crystal, space group, expt., theory, formation enthalpy [eV atom⁻¹]
TmTl3Te6, "C2/m, #12", -, r²SCAN+rVV10, -0.55
Pt3Rb2Te4, "R-3m, #166", -, r²SCAN, -0.70
LiCsP2O6, "P1, #1", -, r²SCAN, -2.44
ordered K1.5Na0.5O, "Ibam, #72", -, GGA-PBE, -1.02
Al3O6B, "P6_3/m, #176", -, HSE, -2.96
TiLaAsO, "P4/nmm, #129", -, r²SCAN, -2.26
Cs2Mn4S5, C2/m, -, GGA-PBE, -0.89
Al2CuZr, "Cmcm, #63", -, r²SCAN, -0.44
PbF4, "I4/mmm, #139", "formation enthalpy -225.1 kcal/mol (single crystal, 298 K)", GGA-PBE, -1.83
GaPt2Li7, "Imma, #74", -, GGA-PBE, -0.42
K4Ac7Cl25, Pm, -, HSEsol, -2.61
InIrU, "P-62m, #189", -, r²SCAN, -0.57
CrF2, "Pca2_1, #29", "CrF2 (monoclinic, P21/c): formation enthalpy -775.3 kJ/mol (298 K)", r²SCAN+U+rVV10, -2.65
NiCa2O4, "I4/mmm, #139", -, r²SCAN, -2.23
Cr3Li4F12, "C2, #5", -, r²SCAN+U, -3.06
Fe3Co3O8, "C2/m, #12", -, r²SCAN, -1.49